Calculated properties

HISS run on near-interface O vacancy complexed with 2 H atoms for SiO2 on the polar faces of GaN, 1.4 Å into the amorphous SiO2 from interface 2, the N face, (000-1), of GaN against SiO2 (remark: one site in one model; includes a wider rearrangement of the stack; not checked against measurements) finished: binding energy (positive if bound) relative to 2 free H atoms (charge +2 before and after) = 4.54 eV, binding energy (positive if bound) relative to 2 free H atoms (Fermi level at mid-gap of GaN) = 4.54 eV